DFT results

Calculations on oxygen vacancy in low-density amorphous InGaZnO4 (4.75 g/cm³) (168-atom supercell, sample 5) with DD-PBE0 + transition-state theory with r²SCAN prefactors (remark: a learned potential made the glass; not checked against measurements; corrected for the glass's own relaxation) yield a log10 of the defect's diffusivity in cm²/s (charge +2, at 100 °C) of -21.3, a log10 of the defect's diffusivity in cm²/s (charge +2, at 200 °C) of -17.1, a log10 of the defect's diffusivity in cm²/s (charge +2, at 300 °C) of -14.4 and a log10 of the defect's diffusivity in cm²/s (charge +2, at 400 °C) of -12.5.